Simulation summary

We ran HISS on tetragonal MnGe2 (I4/mmm) and found that its magnetic moment is 1.28 Bohr magnetons per atom.

We ran DFT-PBEsol on Pd2Cd (C2/m) and found that its density of states within about 0.2 eV of the Fermi energy is 0.449 states/eV per atom, its isotropic shear modulus μ (Hill approximation) is 48.61 GPa, its E_VRH is 132.1 GPa, its ν (Hill average) is 0.358, its longitudinal wave speed cL in a polycrystal is 4.398 km s⁻¹ and its S-wave velocity of the polycrystalline material is 2.067 km s⁻¹.

We ran hybrid DFT (HSE06) on rhombohedral Ni3Co6WTi2 (R3m) and found that its V/N is 11.1 Å³/atom.

We ran DFT (r2SCAN) on trigonal In6NP4As (P3m1) and found that its isotropic shear modulus μ (Hill approximation) is 31.85 GPa, its E_VRH is 83.08 GPa, its C11 is 116.2 GPa, its C12 is 49.93 GPa, its C13 is 41.10 GPa and its C33 is 140.4 GPa.

We ran v2-sregTM on hexagonal Pt2Ge (P63/mmc) and found that its computed energy band gap is 0.00 eV.

We ran PET-OMAD-S (machine-learned potential) on tetragonal SnAg2CaTe4 (I-42m) and found that its V/N is 34.7 Å³/atom.

When an atomically thin sheet of PbI2 (both in-plane lattice constants changed by +1%) is calculated with HSE06@PBE, the computed lowest direct band-gap energy E_dir is 3.543 eV.

We ran SevenNet-0 (machine-learned potential) on trigonal ZrCr4Se8 (P-3m1) ((0001)-plane biaxial strain: +1.5%) and found that its strain energy Es is 3.103 meV per atom and its mean in-plane stress (negative in compression) is 1.531 GPa.

We ran TM on RhPd (I41/amd) and found that its computed energy band gap is 0.00 eV.

When KNaZn3O4 (Cm) is calculated with LAK (remark: doubtful: it includes the strain energy of another functional's geometry), the E_f is -1.71 eV atom⁻¹.

We ran DFT-PBEsol on monoclinic Ti17O47 (P2/m) and found that its theoretical density is 3.046 g/cc, its average nearest-neighbour interatomic distance is 1.901 Å, its unit-cell edge length a is 12.31 Å, its b is 3.798 Å, its unit cell dimension c is 18.80 Å and its conventional unit cell angle β is 103.8 deg.

When tetragonal TaFeBa2O6 (P4/mmm) ((001)-plane biaxial strain: -1.6%) is calculated with HSE12s (remark: not the ground state), the magnetic moment is 0.50 Bohr magnetons per atom.

Measurements on FeSi (P213) find a formation enthalpy of -76.9 kJ/mol, or -0.399 eV/atom (298 K). When B2 FeSi is calculated with hybrid DFT (HSE06) (remark: doubtful: it includes the strain energy of another functional's geometry), the E_f is 0.01 eV atom⁻¹.

When Ca6HfS8 (Fm-3m) (+1.5% uniaxial strain along [111]) is calculated with hybrid DFT (HSE06), the unit-cell edge length a is 11.34 Å, the theoretical density is 3.077 g/cc, the average nearest-neighbour interatomic distance is 2.712 Å, the shortest bond length from S to its first coordination sphere is 2.572 Å, the maximum first-shell S–neighbour separation r_max is 2.855 Å and the ⟨ε⊥⟩ is -0.374 %.

When monoclinic Ba2CN2Cl2 (C2/m) is calculated with optB86b-vdW+U+SOC (remark: doubtful), the direction-averaged hole mass mh (harmonic mean) is 4.790 mₑ.

We ran hybrid DFT (HSE06) on tetragonal Li4Rb3KTe4 (I4mm) (-1.5% biaxial (001) strain at constant perpendicular cell length) and found that its computed lowest direct band-gap energy E_dir is 3.223 eV, its strain energy Es is 2.216 meV per atom and its mean in-plane stress (negative in compression) is -0.763 GPa.

When rhombohedral In4Te2SeS (R3m) ((0001)-plane biaxial strain: +2.25%) is calculated with B3PW91, the computed lowest direct band-gap energy E_dir is 0.840 eV.

When rhombohedral Al7Hg2Y3 (R-3m) is calculated with PET-MAD-S 1.6 (machine-learned potential), the V/N is 20.1 Å³/atom.

We ran rVV10 on orthorhombic C2H6Cl5SeTa (Cmc21) (at 1 gigapascals) and found that its V/N is 16.0 Å³/atom.

We ran DFT (r2SCAN) on monoclinic C5FeS5 (C2/c) (remark: doubtful: it includes the strain energy of another functional's geometry) and found that its E_f is 0.64 eV atom⁻¹.

When YInC3N6 (Cm) is calculated with hybrid DFT (HSE06), the computed lowest direct band-gap energy E_dir is 3.149 eV and the median of the optical transition energies is 7.926 eV.

When monoclinic MnBa2P2O8 (C2/m) is calculated with DFT-PBEsol, the average electron effective mass is 1.83 mₑ.

When monoclinic Ni6Mn (C2/m) (cell parameters taken from MnFe6) is calculated with DFT-PBEsol, the average nearest-neighbour interatomic distance is 2.394 Å and the mean distance d_avg of the 12 nearest atoms from the Ni site is 2.418 Å.

We ran r²SCAN+rVV10 on tetragonal MnTlOSe (P4/nmm) (remark: doubtful: it includes the strain energy of another functional's geometry) and found that its E_f is -0.81 eV atom⁻¹.